First-principles data

[PBEsol, harmonic] NiAs-type ScTe, element: Te: one-dimensional root mean square displacement of tellurium atoms at 298 K (PBEsol) = 0.0904 Å